Calculated properties

Compound; Space group; System; Theory; Remark; Result
trinickel silicide; Pm-3m; one C atom captured by the Si monovacancy, nearest neighbors of C: 4 Ni; r2SCAN+rVV10 on rescaled r2SCAN geometries; not checked against measurements; "binding energy of interstitial C to the vacancy (positive if they attract, without zero-point energy) 0.95 eV; binding energy of interstitial C to the vacancy (positive if they attract, with zero-point energy from r2SCAN) 1.00 eV"
RhAl; Pm-3m; C trapped at a vacancy of Rh, C next to 4 Al and 1 Rh; r2SCAN; not checked against measurements; "binding energy of interstitial C to the vacancy (positive if they attract, without zero-point energy) 1.31 eV; binding energy of interstitial C to the vacancy (positive if they attract, with zero-point energy) 1.33 eV"
TiSi2; Fddd; C trapped at a vacancy of Si, C next to 3 Si and 1 Ti; r2SCAN+rVV10 on rescaled r2SCAN geometries; not checked against measurements; "binding energy of interstitial C to the vacancy (positive if they attract, without zero-point energy) 1.52 eV; binding energy of interstitial C to the vacancy (positive if they attract, with zero-point energy from r2SCAN) 1.52 eV"